Computed values

compound & system & method & remark & height of Cl above the clean surface's top atoms [Å] & distance from Cl to the nearest Co [Å] & distance from Cl to the nearest Si [Å] & Bader charge of Cl [e] \\
\hline
interstitial Cl in the subsurface of Co/Si-terminated CoSi$_2$(110) & 1.2 Cl atoms/nm², most stable site up to 2.15 Å deep & rev-vdW-DF2 & metastable, as a structure with a displaced host atom lies over 1 eV lower & -2.34 & 2.06 & 2.17 & -0.89 \\